Simulation summary

Compound & Symmetry & Theory & Remark & Formation enthalpy [eV/atom] & experimental value \\
\hline
CdZnSeTe & R3m & DFT (LDA) & doubtful: it includes the strain energy of another functional's geometry & -0.39 & - \\
B$_{3}$Al$_{3}$N$_{5}$P & P3m1 & PET-OMat-S (machine-learned potential) & - & -0.86 & - \\
MoSi$_{3}$C$_{4}$ & P3m1 & PET-MAD-S 1.6 (machine-learned potential) & - & -0.05 & - \\
Ca$_{7}$MnPt$_{2}$O$_{12}$ & R32 & PBE+U & - & -2.62 & - \\
CdYPd & P-62m & DFT (r2SCAN) & doubtful: it includes the strain energy of another functional's geometry & -0.73 & - \\
Pd$_{3}$Ni$_{3}$Cd$_{2}$N$_{2}$ & P4mm & MACE-MPA-0 (machine-learned potential) & doubtful: it relaxed to a cell whose proportions differ from the given one's by over 8% & 0.02 & - \\
PdZnAl & F-43m & DFT (PBE) & - & -0.44 & - \\
NaHHf$_{2}$O$_{5}$ & Cm & DFT (PBE) & doubtful: it includes the strain energy of another functional's geometry & -2.73 & - \\
ordered GeS$_{0.5}$Se$_{0.5}$ & Pmn2$_{1}$ & rVV10 & - & -0.34 & - \\
MgHgF3 & Pm-3m & PET-MAD-S 1.6 (machine-learned potential) & - & -2.65 & - \\
AsBN2 & R3m & DFT (LDA) & doubtful: it includes the strain energy of another functional's geometry & -0.27 & - \\
AgLiClBr & P3m1 & DFT (PBEsol) & - & -1.05 & - \\
NbSi$_{2}$C$_{2}$Sn & P3m1 & rev-vdW-DF2 & doubtful: it includes the strain energy of another functional's geometry & 0.48 & - \\
Fe2Pt3Co3 & P4mm & SevenNet-l3i5 (machine-learned potential) & - & -0.14 & - \\
SnCdO2 & Cm & rev-vdW-DF2 & - & -1.19 & - \\
germanium selenide & P6$_{3}$/mmc & rVV10 & - & -0.19 & GeSe (Pnma): formation enthalpy = -50.3 kJ/mol (298.15 K, fluorine combustion calorimetry) \\
Au$_{2}$P$_{3}$ & C2/m & DFT (LDA) & doubtful: it includes the strain energy of another functional's geometry & -0.11 & formation enthalpy = -97.5 kJ/mol (298 K, relative to white phosphorus) \\
ZrTi2Cr2N5 & R3m & DFT (PBE) & - & -1.19 & - \\
Nb$_{2}$WMo$_{2}$ & R-3m & DFT (r2SCAN) & - & -0.09 & - \\
ReSSe & P3m1 & PBE+D3(BJ) & - & -0.24 & - \\
TiV$_{2}$ & Fd-3m & PET-OMat-S (machine-learned potential) & - & 0.07 & - \\
RuCoIrSi$_{6}$ & Imm2 & DFT (PBE) & - & -0.43 & - \\
MnIrCoNi5 & Pmmm & DFT (PBEsol) & - & 0.00 & - \\
GaAlO$_{3}$ & R3c & SevenNet-0+D3(BJ) (machine-learned potential) & - & -2.54 & - \\
ordered GeS$_{1.75}$Se$_{0.25}$ & R3m & MACE-MPA-0 (machine-learned potential) & - & -0.18 & - \\
AuAlSSe & Cc & DFT (PBE) & - & -0.61 & - \\
CoZnSn$_{8}$ & C222 & DFT (PBEsol) & doubtful: it includes the strain energy of another functional's geometry & -0.04 & - \\
V$_{3}$RuCN$_{3}$ & P3m1 & SevenNet-l3i5 (machine-learned potential) & - & -0.58 & - \\
BaScMnO4 & Pnma & PBE+U & - & -2.88 & - \\
Y2MnFeO6 & Fm-3m & DFT (LDA) & doubtful: it includes the strain energy of another functional's geometry & -2.67 & - \\
ordered InP$_{0.6}$As$_{0.4}$ & I-4m2 & SevenNet-0 (machine-learned potential) & - & -0.22 & - \\
KTiO$_{3}$ & P4mm & DFT (PBE) & - & -2.22 & - \\